DFT results

According to r²SCAN, a neutral P vacancy (VP) (site 5 of 7) in Al₃In₄P₇ (#160) (cell size N_atoms = 42) has an average outward displacement of the defect's nearest neighbors of -0.304 Å and a maximum host-atom displacement of 0.482 Å.